Simulation summary

Crystal	Symmetry	Functional	Result
HfPdAg	P4/nmm	r2SCAN	interband ε2 (0.5 eV) 29; interband ε2 (0.75 eV) 9.1; interband ε2 (1 eV) 9.9; interband ε2 (1.25 eV) 14; interband ε2 (1.5 eV) 15; interband ε2 (2 eV) 14
SrPd3Ag2	P6/mmm	r2SCAN	interband ε2 (3 eV) 8.8; interband ε2 (5 eV) 3.5